Calculated properties

r2SCAN predicts that a (011) slab of HfAl2O5 [Cmcm] has a surface energy of 1.07 J/m². r2SCAN predicts that Al7Ti3Si2 [Immm] has a volume of 15.1 Å³ per atom.